{"compound": "YCd2", "space_group": "P6/mmm", "method": "r²SCAN", "mean atoms-in-molecules (AIM) basin volume for Y [Å^3]": 18.2, "mean atoms-in-molecules (AIM) basin volume for Cd [Å^3]": 27.4}
{"compound": "monoclinic Tl3Sr2CeSe6", "space_group": "#12", "method": "r2SCAN+rVV10", "mean atoms-in-molecules (AIM) basin volume for Tl [Å^3]": 30.0, "mean atoms-in-molecules (AIM) basin volume for Sr [Å^3]": 19.5, "mean atoms-in-molecules (AIM) basin volume for Ce [Å^3]": 19.7, "mean atoms-in-molecules (AIM) basin volume for Se [Å^3]": 35.8}
{"compound": "Ca3Ce2ZrN6", "space_group": "C2/m", "method": "r²SCAN", "mean atoms-in-molecules (AIM) basin volume for Ca [Å^3]": 12.3, "mean atoms-in-molecules (AIM) basin volume for Ce [Å^3]": 16.4, "mean atoms-in-molecules (AIM) basin volume for Zr [Å^3]": 11.4, "mean atoms-in-molecules (AIM) basin volume for N [Å^3]": 16.2}
{"compound": "tetragonal ScZr2Ru5B2", "space_group": "#127", "method": "r²SCAN", "mean atoms-in-molecules (AIM) basin volume for Sc [Å^3]": 9.5, "mean atoms-in-molecules (AIM) basin volume for Zr [Å^3]": 12.7, "mean atoms-in-molecules (AIM) basin volume for Ru [Å^3]": 17.7, "mean atoms-in-molecules (AIM) basin volume for B [Å^3]": 7.9}
{"compound": "tetragonal Ca2Cu3AgGa4", "space_group": "#115", "method": "r²SCAN", "mean atoms-in-molecules (AIM) basin volume for Ca [Å^3]": 14.0, "mean atoms-in-molecules (AIM) basin volume for Cu [Å^3]": 18.0, "mean atoms-in-molecules (AIM) basin volume for Ag [Å^3]": 21.7, "mean atoms-in-molecules (AIM) basin volume for Ga [Å^3]": 19.2}
{"compound": "Y5SiS5", "space_group": "C2/m", "method": "r²SCAN", "mean atoms-in-molecules (AIM) basin volume for Y [Å^3]": 15.1, "mean atoms-in-molecules (AIM) basin volume for Si [Å^3]": 32.6, "mean atoms-in-molecules (AIM) basin volume for S [Å^3]": 30.9}
{"compound": "monoclinic FrEuPS4", "space_group": "#11", "method": "r2SCAN+rVV10", "mean atoms-in-molecules (AIM) basin volume for Fr [Å^3]": 41.5, "mean atoms-in-molecules (AIM) basin volume for Eu [Å^3]": 19.9, "mean atoms-in-molecules (AIM) basin volume for P [Å^3]": 9.8, "mean atoms-in-molecules (AIM) basin volume for S [Å^3]": 30.4}
{"compound": "spinel Hf3N4", "method": "r²SCAN", "mean atoms-in-molecules (AIM) basin volume for Hf [Å^3]": 11.2, "mean atoms-in-molecules (AIM) basin volume for N [Å^3]": 14.7}
{"compound": "cubic LiVOsSi", "space_group": "#216", "method": "r²SCAN", "mean atoms-in-molecules (AIM) basin volume for Li [Å^3]": 2.8, "mean atoms-in-molecules (AIM) basin volume for V [Å^3]": 10.2, "mean atoms-in-molecules (AIM) basin volume for Os [Å^3]": 22.6, "mean atoms-in-molecules (AIM) basin volume for Si [Å^3]": 14.4}
{"compound": "rhombohedral Sc2InP", "space_group": "#166", "method": "r²SCAN", "mean atoms-in-molecules (AIM) basin volume for Sc [Å^3]": 12.1, "mean atoms-in-molecules (AIM) basin volume for In [Å^3]": 36.5, "mean atoms-in-molecules (AIM) basin volume for P [Å^3]": 27.1}
{"compound": "monoclinic RbK3Cd2Sn2", "space_group": "#6", "method": "r²SCAN", "mean atoms-in-molecules (AIM) basin volume for Rb [Å^3]": 33.2, "mean atoms-in-molecules (AIM) basin volume for K [Å^3]": 26.8, "mean atoms-in-molecules (AIM) basin volume for Cd [Å^3]": 40.7, "mean atoms-in-molecules (AIM) basin volume for Sn [Å^3]": 58.2}
{"compound": "triclinic FrNp2O6", "space_group": "#2", "method": "r2SCAN+U", "mean atoms-in-molecules (AIM) basin volume for Fr [Å^3]": 45.8, "mean atoms-in-molecules (AIM) basin volume for Np [Å^3]": 15.0, "mean atoms-in-molecules (AIM) basin volume for O [Å^3]": 16.8}
{"compound": "tetragonal V4Cr3Rh", "space_group": "#123", "method": "r²SCAN", "mean atoms-in-molecules (AIM) basin volume for V [Å^3]": 10.9, "mean atoms-in-molecules (AIM) basin volume for Cr [Å^3]": 13.4, "mean atoms-in-molecules (AIM) basin volume for Rh [Å^3]": 19.5}
{"compound": "VTe4O12", "space_group": "P1", "method": "r²SCAN", "mean atoms-in-molecules (AIM) basin volume for V [Å^3]": 7.1, "mean atoms-in-molecules (AIM) basin volume for Te [Å^3]": 12.4, "mean atoms-in-molecules (AIM) basin volume for O [Å^3]": 14.4}
{"compound": "orthorhombic RhCu2Zn3", "space_group": "#65", "method": "r²SCAN", "mean atoms-in-molecules (AIM) basin volume for Rh [Å^3]": 16.5, "mean atoms-in-molecules (AIM) basin volume for Cu [Å^3]": 12.6, "mean atoms-in-molecules (AIM) basin volume for Zn [Å^3]": 11.7}
{"compound": "monoclinic ScZr3Mn8", "space_group": "#8", "method": "r²SCAN", "mean atoms-in-molecules (AIM) basin volume for Sc [Å^3]": 11.7, "mean atoms-in-molecules (AIM) basin volume for Zr [Å^3]": 16.5, "mean atoms-in-molecules (AIM) basin volume for Mn [Å^3]": 17.4}